r2SCAN gives Hf2Ta (P-3m1) a theoretical energy band gap of 0.00 eV.

r²SCAN+rVV10 gives ZrNbWO6(AsO4) (P2) a theoretical energy band gap of 2.17 eV.

HSE06 gives TlTaO3 (P41212, No. 92) a theoretical energy band gap of 1.58 eV.

r²SCANh gives Lu2W3O12 (Pbcn, No. 60) a theoretical energy band gap of 6.05 eV.

HSE06 gives LuOBr (R-3m, No. 166) a theoretical energy band gap of 5.06 eV.

r2SCAN gives Zr3Nb2Sn3 (P63/mcm, No. 193) a theoretical energy band gap of 0.00 eV.

r²SCANh gives CuZr2N3 (R-3m, No. 166) a theoretical energy band gap of 2.28 eV.

r²SCAN+U gives Cu3AsO3 (I-43d, No. 220) a theoretical energy band gap of 2.03 eV.

DD-r²SCANH with spin-orbit coupling predicts that GeSi3C4 (I-42m, No. 121) has a theoretical energy band gap of 2.66 eV.

r2SCAN predicts that BeSi2B2 (I-42d) has a theoretical energy band gap of 0.10 eV.

r2SCAN gives Ga4AlAs5 (I-4) a theoretical energy band gap of 1.30 eV. Experimentally, Al0.2Ga0.8As (alloy, F-43m) has a band gap of 1.76 eV (film, low temperature, -400 mV bias, photocurrent onset).

HSE06 predicts that NdP3O9 (C2221, No. 20) (remark: 4f levels left out) has a theoretical energy band gap of 7.55 eV.

HSE06 predicts that SiB4O8 (C2, No. 5) has a theoretical energy band gap of 9.11 eV.

DD-r²SCANH with spin-orbit coupling gives AgCl (P63/mmc) a theoretical energy band gap of 3.89 eV. Experiment gives AgCl (Fm-3m) a band gap of 3.27 eV (indirect).

HSE06 predicts that La3Au3Bi4 (I-43d) has a theoretical energy band gap of 0.75 eV.

HSE06 predicts that NaMgScSe3 (R3m, No. 160) has a theoretical energy band gap of 2.51 eV.

r²SCAN+rVV10 predicts that C12H11BNF3 (P1, No. 1) has a theoretical energy band gap of 1.90 eV.

HSE06 predicts that RbErMgBr6 (P312) (remark: 4f levels left out) has a theoretical energy band gap of 5.64 eV.

DD-r²SCANH with spin-orbit coupling gives BiMgAlS4 (P4/nnc) a theoretical energy band gap of 1.66 eV.

HSE06 predicts that ThTeSe2 (P21/m, No. 11) has a theoretical energy band gap of 1.08 eV.

HSE06 predicts that Si16BC14N (Pmm2, No. 25) has a theoretical energy band gap of 1.27 eV.

r2SCAN gives Pd2B (P42/mnm, No. 136) a theoretical energy band gap of 0.00 eV.

HSE06 predicts that YSnRuO6 (Pna21, No. 33) has a theoretical energy band gap of 2.24 eV.

HSE06 gives cubic La2O3 a theoretical energy band gap of 4.95 eV. In the lab, La2O3 (C-form, Ia-3) shows an optical gap of 5.6 eV (film, onset of strong absorption, UV absorption edge).